C₄H₉N₃O₆ (space group No. 1) was studied in r²SCAN with spin–orbit coupling, where its r2SCAN gap with the coupling equals 4.09 eV. Within r2SCAN, Au1 Rh2 Sn2 (space group No. 127) is found to have a resistivity times mean free path along worst axis of 19.3 ×10⁻¹⁶ Ω m². Within r2SCAN, Sc2PdSe (space group Cmcm) is found to have a nearest neighbours (Sc–Se) of 2.72 Å and a nearest neighbours (Sc–Pd) of 2.73 Å. Within r2SCAN, Cu2 Si2 Y1 (space group No. 129) is found to have an electrons per atom (filled shells, Y 4d) of 2.3, a band centre from the Fermi level (filled shells, Y 4d) of -2.92 eV, an electrons per atom (filled shells, Cu 3d) of 9.7, a band centre from the Fermi level (filled shells, Cu 3d) of -4.06 eV, an electrons per atom (filled shells, Si 3p) of 3.2 and a band centre from the Fermi level (filled shells, Si 3p) of -3.69 eV. Within r2SCAN, Al1 Cu5 (space group No. 189) is found to have a resistivity times mean free path along worst axis of 8.93 ×10⁻¹⁶ Ω m². Rb3PaS4 (space group Cmmm) was studied in r²SCAN with spin–orbit coupling, where its valence spin splitting equals 0.00 meV, its valence spin splitting coefficient α equals 0.00 eV Å, its conduction spin splitting equals 0.00 meV and its conduction spin splitting coefficient α equals 0.00 eV Å. Within r²SCAN+rVV10, PdSn2Cl6 (space group P21/c) is found to have a band centre from the valence band top (filled shells, Cl 3p) of -2.79 eV. C10H15N3O2 (space group P2/c) was studied in r²SCAN+rVV10, where its calculated band gap equals 1.6 eV. Within HSE06, Ag2 S8 U3 (space group No. 12) is found to have a calculated least direct gap of 0.42 eV. Pt2RhGe (space group P4/mmm) was studied in r2SCAN, where its interband ε2 (0.5 eV) equals 4.1, its interband ε2 (0.75 eV) equals 17, its interband ε2 (1 eV) equals 23, its interband ε2 (1.25 eV) equals 23, its interband ε2 (1.5 eV) equals 31 and its interband ε2 (2 eV) equals 47. Within r²SCAN+rVV10, C₁₅H₁₃Br₂CoN₅S (space group No. 2) is found to have an electrons per atom (filled shells, Co 3d) of 7.3, a band centre from the valence band top (filled shells, Co 3d) of -2.10 eV, an electrons per atom (filled shells, C 2p) of 2.7, a band centre from the valence band top (filled shells, C 2p) of -5.58 eV, an electrons per atom (filled shells, N 2p) of 2.8 and a band centre from the valence band top (filled shells, N 2p) of -5.81 eV. Cu2 Ge2 Sc1 Y1 (space group No. 164) was studied in r2SCAN, where its plasma frequency equals 2.97 eV, its rms Fermi velocity equals 4.59 ×10⁵ m/s, its resistivity times mean free path equals 28.0 ×10⁻¹⁶ Ω m², its lowest plasma frequency equals 2.00 eV, its highest plasma frequency equals 3.36 eV and its resistivity times mean free path along best axis equals 22.7 ×10⁻¹⁶ Ω m². Cd4 Po1 Se3 (space group No. 25) was studied in r²SCAN+rVV10, where its hole mass (along a) equals 0.14 m_e, its hole mass (along c) equals 1.5 m_e and its hole mass (along b) equals 30 m_e. Cr1 F5 Sr1 (space group No. 14) was studied in r²SCAN+U, where its electron mass (along c) equals 0.85 m_e and its electron mass (along b) equals 47 m_e. Within r2SCAN, wilkmanite (Ni₃Se₄) (space group No. 12) is found to have a colour CIELAB (L*) of 82, a colour CIELAB (a*) of -1, a colour CIELAB (b*) of 9 and a colour CIELAB (C*) of 9. Within r2SCAN, Ag1 Cu1 Hf4 (space group No. 123) is found to have a states at the Fermi level per eV per atom of its element (Hf 5d) of 0.42, a states at the Fermi level per eV per atom of its element (Cu 3d) of 0.062 and a states at the Fermi level per eV per atom of its element (Ag 4d) of 0.033.